Calculated properties

Formula  Case  Method  Remark  d_C-H [angstrom]  d_C-N [angstrom]  z − z(top heavy atom of the adsorbate-free surface) [angstrom]
α-cristobalite SiO2(101) with 4.9 single silanols per nm²  C atom (in C3H10N, which has no bond to the surface; bonded to 3 H and N) of reacted HNEtMe (turned into C3H10N (with H from the slab, with no bond to the surface)), coverage 0.61 per nm²  r²SCAN+rVV10  other products may be lower  1.09  1.47  2.6